Calculated properties

Within PBEsol on HSE06 geometries, a nearest-neighbor Mg$_{Ga}$–F$_{i}$ pair in wurtzite gallium nitride (charge -1, spin 1/2, about Cs symmetry, nucleus: Ga with 4 N at 1.95 to 1.96 Å, 2.7 Å from the atom with the most spin) is found to have a quadrupole coupling eQVzz/h of ⁶⁹Ga of 4.56 MHz and a net spin on the atom (in its Voronoi cell) of 0.001 electrons.
Within HSE, a nearest-neighbor Li$_{Ga}$–V$_{O}$ pair in monoclinic gallium oxide (charge +2, spin 1, on the Ga site with 4 O at a mean 1.84 Å and the O site with 3 Ga at a mean 1.91 Å, about Cs symmetry, nucleus: Ga with 4 O at 1.83 to 1.89 Å, 1.89 Å from the atom with the most spin, mean of 2 alike) is found to have a quadrupole coupling eQVzz/h of ⁶⁹Ga of 25.3 MHz, a field-gradient asymmetry η of 0.88, a net spin on the atom (in its Voronoi cell) of -0.006 electrons, a net s spin on the atom (in its PAW sphere) of -0.004 electrons, a net p spin on the atom (in its PAW sphere) of -0.010 electrons and a net d spin on the atom (in its PAW sphere) of 0.004 electrons.